compound	symmetry	system	functional	remark	result
B5SbAs4	R3m	-	DFT (r2SCAN)	-	ρ_calc 5.410 g/cc; average nearest-neighbour interatomic distance 2.082 Å; length of lattice vector a 3.455 Å; length of lattice vector c 42.35 Å; mean bond length between the Sb site and its 4 nearest neighbours 2.199 Å
PtTi4Al5	P4/m	-	BLYP	-	theoretical band gap E_g 0.00 eV
BaNiO2	Cmcm	+1.6% biaxial strain in the (100) plane	DFT (LDA)	doubtful: the gap is so narrow that the bands may be inverted	conduction-band effective mass 1.34 m_0
C16H4I4Sb4	No. 2	P = 1.5 GPa	DFT (LDA)	-	electronic DOS in a window of about ±0.4 eV centered on the Fermi energy 0.066 states/eV per atom
NbWMo2Se8	Imm2	-	rev-vdW-DF2	-	average volume per atom 20.8 A^3/atom
Co9ZnGa2	No. 123	-4.5% biaxial strain in (001), no Poisson relaxation	DFT (r2SCAN)	-	electronic DOS in a window of about ±0.4 eV centered on the Fermi energy 0.916 states/eV per atom; spin polarization near E_F -78.54 %; highest spin moment of any atom 1.708 μB
Mn4SnSb3	P-6m2	spins up-up-down	DFT (LDA)	doubtful	ΔE vs. the calculation with initially parallel spins 25.48 meV per Mn atom
MgO	Pm-3m	at 8 GPa	TPSS	-	hole conductivity effective mass (directional harmonic mean) 1.111 m_0
Pt2GeSi	No. 129	-	PET-OMat-S (machine-learned potential)	-	incompressibility 153 GPa
TlHBr2	No. 140	-	DFT (r2SCAN)	-	theoretical minimum direct energy gap 2.752 eV
Sc4AlC2Pb	No. 187	-	DFT (r2SCAN)	-	electronic DOS in a window of about ±0.2 eV centered on the Fermi energy 0.294 states/eV per atom; Hill-averaged shear modulus G_H 66.50 GPa; Hill Young's modulus E_H 161.4 GPa; elastic stiffness c11 198.2 GPa; elastic stiffness c12 57.19 GPa; elastic stiffness c13 34.77 GPa
PbCoS2	P4/nmm	-	DFT (PBEsol)	-	average volume per atom 18.5 A^3/atom
Co5Al	No. 123	in the Pt5Al lattice	PBEsol+DMFT	-	theoretical band gap E_g 0.00 eV
Hf2RuPdP2	Cm	-	DFT (PBEsol)	-	ΔE relative to the I-42d configuration 9.991 meV/atom
YAu2Sn2	No. 129	-	HSEsol	-	average volume per atom 22.7 A^3/atom
Sr6AlGaO2	I4/mmm	-	PET-OMat-S (machine-learned potential)	-	average volume per atom 27.6 A^3/atom
Ge3Cl2Br4	No. 164	-	DFT (LDA)	-	strong-absorption edge at α = 10 × 10⁴ cm⁻¹ 3.063 eV; 589 nm reflectivity 23.81 %; refractive index at a wavelength of 589 nm 2.906; extinction coefficient at 589 nm 0.007; refractive index at a wavelength of 193 nm 0.949; extinction coefficient at 193 nm 2.165
Co2RuNi2Al5	No. 99	under uniaxial strain of -3% in the [001] direction	N12	-	magnetic moment per atom 0.02 μ_B/atom
Al8PAs5Sb2	No. 160	-	PET-OMat-S (machine-learned potential)	without LO-TO splitting	highest Γ-point phonon frequency 424 cm⁻¹
ZnHgSSe	No. 156	-	evGW@r2SCAN	-	theoretical band gap E_g 1.35 eV
Ta3Al	No. 123	in the V3Al lattice	DFT (r2SCAN)	-	Debye temperature from elastic wave velocities 388.2 K
Sc4Sb2PSe	No. 123	in the Sc4As2PSe lattice	MS-PBEl	-	electronic DOS in a window of about ±0.2 eV centered on the Fermi energy 0.238 states/eV per atom
V2Ru	I4/mmm	-	DFT (PBEsol)	-	formation energy per atom -0.32 eV/atom
CoPd3Ge2	No. 156	-	DFT (r2SCAN)	-	magnetic moment per atom 0.21 μ_B/atom
C4Br4S3	No. 2	+1.5% biaxial strain in (010), no Poisson relaxation	r2SCAN+D3(BJ)-ATM	doubtful	hole conductivity effective mass (directional harmonic mean) 2.994 m_0
NiPt	No. 38	-	PBEsol+DMFT	-	largest paramagnetic-state d-shell local moment at long times 0.453 μB; highest instantaneous on-site magnetic moment of the d electrons 1.066 μB; quasiparticle mass enhancement 1.791
FeNb2S6	No. 9	-	rVV10	-	average volume per atom 18.9 A^3/atom
BaGa6	No. 63	-	hybrid DFT (HSE06)	-	formation energy per atom -0.29 eV/atom
Y5P	R-3m	-	SevenNet-l3i5 (machine-learned potential)	without LO-TO splitting	highest Γ-point phonon frequency 303 cm⁻¹
Sc5PSe4	I4/m	-0.8% uniaxial strain along [100]	DFT (r2SCAN)	-	length of lattice vector c 5.431 Å; ρ_calc 4.714 g/cc; average nearest-neighbour interatomic distance 2.621 Å; shortest Sc nearest-neighbour distance 2.519 Å; longest Sc–X distance (X = first-shell neighbor) 2.897 Å; average strain perpendicular to the loading direction 0.170 %
NaScS2	R-3m	-3% uniaxial strain along [11-20]	SevenNet-0+D3(BJ) (machine-learned potential)	-	strain energy 4.878 meV/atom; uniaxial stress (tension positive) -2.717 GPa
Mn2HfWO8	No. 65	-	MS-PBEl	-	formation energy per atom -2.24 eV/atom